Simulation summary

Calculations on the reaction H2S(g) → SH* + H* (dissociative adsorption) at the two atoms of one dimer (bare Si and bare Si) on otherwise hydrogen-covered silicon (001)-(2×1) surface (cell cross-section 2.36 nm² parallel to the surface) with transition-state theory on HSE06-D3(BJ)//r²SCAN+rVV10 with a CCSD(T) cluster correction (remark: r2SCAN+rVV10 missed its lab check on barriers) yield a log10 of the rate constant in s⁻¹ from the adsorbed state at 1000 °C of 11.4.